First-principles data

crystal & space group & method & remark & net magnetization [Bohr magnetons per atom] \\
\hline
orthorhombic Zr6MnZn5 & Immm & r2SCAN meta-GGA & - & 0.00 \\
Pd3Sn2P & Cmc21 & r2SCAN meta-GGA & - & 0.00 \\
Sc2Mg2Hf & I4/mmm & r2SCAN meta-GGA & - & 0.00 \\
tetragonal Na12Ba & I4/mmm & r2SCAN meta-GGA & - & 0.00 \\
tetragonal ThIrPt2B & P4mm & r2SCAN meta-GGA & - & 0.00 \\
Na3Au2Sn & Fmm2 & r2SCAN meta-GGA & - & 0.00 \\
orthorhombic Rh2Cd2B & Cmcm & r2SCAN meta-GGA & - & 0.00 \\
orthorhombic Dy3NSe3 & Pnma & r²SCAN+rVV10 & 4f moments left out & 0.00 \\
monoclinic KNaSi2O5 & P21/c & r2SCAN meta-GGA & - & 0.00 \\
monoclinic LaMg3Ru & P21/m & r2SCAN meta-GGA & - & 0.00 \\
monoclinic KCd11(CN2)12 & C2/m & B3LYP & - & 0.00 \\
orthorhombic SrZrSe3 & Pnma & r2SCAN meta-GGA & - & 0.00 \\